RbAg2ZnF5 (Immm) | r2SCAN | formation energy from the elements -2.04 eV per atom
RbKPuO4 (Cmcm) | r2SCAN+U | formation energy from the elements -2.45 eV per atom
NaZnAlF<sub>6</sub> (P-31c) | r2SCAN | formation energy from the elements -3.27 eV per atom
Pd<sub>3</sub>Te<sub>2</sub> (P2<sub>1</sub>/m) | r2SCAN | formation energy from the elements -0.31 eV per atom